First-principles data

* Zn₂VO₄ (110) (Imma, orthorhombic): DFT (r2SCAN) specific surface energy 0.96 J m⁻²
* Mn₂Pd₅Sn (041) (Pbam, orthorhombic): DFT (r2SCAN) specific surface energy 1.35 J m⁻²
* PrCuGe2 (Cmcm), (001) surface: DFT (r2SCAN) specific surface energy 0.95 J m⁻²
* YBiO4 (P2/c), (010) surface: DFT (r2SCAN) specific surface energy 1.03 J m⁻²
* Sr₃Al₂Ge₂ (001) (Immm, orthorhombic): DFT (r2SCAN) specific surface energy 0.44 J m⁻²
* MnCoAs (101) (Pnma, orthorhombic): DFT (r2SCAN) specific surface energy 1.29 J m⁻²
* KScSiO₄ (112̄0) (P31c, trigonal): DFT (r2SCAN) specific surface energy 0.97 J m⁻²
* AgCd₂InS₄ (001) (Cm, monoclinic): r2SCAN+rVV10 specific surface energy 0.53 J m⁻²
* alpha-Bi₂Te₃ (0001): r2SCAN+rVV10 specific surface energy 0.15 J m⁻²
* Ba₂CoH₆ (331) (Fm3̄m, cubic): DFT (r2SCAN) specific surface energy 0.54 J m⁻²
* ScMo₂O₆ (101) (P4₂/mnm, tetragonal): DFT (r2SCAN) specific surface energy 1.17 J m⁻²
* TiFePt₂ (111) (I4/mmm, tetragonal): DFT (r2SCAN) specific surface energy 2.36 J m⁻²
* AgFe₂InTe₄ (112) (I4̄2m, tetragonal): r2SCAN+rVV10 specific surface energy 0.44 J m⁻²
* HfCo₂B₂ (105) (I4/mmm, tetragonal), spin-restricted: DFT (r2SCAN) specific surface energy 3.07 J m⁻²
* Pb₄Ti₂Sb₂O₁₃ (001) (P1, triclinic): r2SCAN+rVV10 specific surface energy 1.08 J m⁻²
* rhombohedral LaCuO₃ (112̄0): r2SCAN+U specific surface energy 1.24 J m⁻²